DFT-PBEsol gives rock-salt CZr (space group Fm-3m) (uniaxial [110] strain of +1.5%) an electrical resistivity at 300 K of 16.7 micro-ohm cm. When unstrained CZr (Fm-3m) is measured, the resistivity is 63.4 μΩ cm (293 K).